First-principles data

Within HSE, magnesium on the indium site (Mg_In) (next to 4 Sb) in ordered In₀.₇₅Al₀.₂₅As₀.₅Sb₀.₅ (space group R3m) (8.33% Mg doping) is found to have a calculated HOMO-LUMO gap of 0.000 eV. Platinum on the gold site (Pt_Au) in K₅AuO₂Te (space group P4/mmm) (1 in every 4 substituted) was studied in EV93, where its calculated HOMO-LUMO gap equals 0.000 eV. Within LDA, a neutral arsenic vacancy (V_As) (site 1 of 4) in ordered In₀.₈Ga₀.₂As₀.₈Sb₀.₂ (space group Cm) (30 atoms/cell) is found to have a calculated HOMO-LUMO gap of 0.000 eV. Within r²SCAN, arsenic on the selenium site (As_Se) (3-fold site) in γ-Sr₂GeSe₄ (1 in every 16 substituted) is found to have a calculated HOMO-LUMO gap of 0.670 eV.